Calculated properties

HSE06 at r2SCAN's lattice run on diamond cubic Si, Pt at a substitutional site paired with an interstitial F atom, charge +1, Cs but nearly C3v symmetry, local vibrational mode: the only one found about its light atoms, mainly a stretch of Si-F (remark: further local modes may be missing) finished: harmonic wavenumber for a supercell of 64 lattice sites with single-k-point sampling = 815 cm^-1
rev-vdW-DF2 run on α-cristobalite SiO2(101) with 4.9 single silanols per nm², band of the Si-O stretch of OH bonded to Si (mixed with the motion of the slab's own bonds; the lower in wavenumber of 2 such; one mode per cell) at the reacting site after the step O-H* + SiPh(OMe)3 → O-SiPh(OMe)2* + MeOH, 1.6 nm² cell (remark: such values missed their lab check in r2SCAN+rVV10; the product may have lower forms) finished: harmonic frequency = 923 cm^-1
RPBE at r2SCAN's lattice run on monoclinic HfO2 [P21/c], interstitial B, charge +3, C1 symmetry, local vibrational mode: the 2nd highest of 3 (remark: its lab check passed, but had no case like this; the structure may be metastable in r2SCAN) finished: harmonic vibrational frequency = 980 cm^-1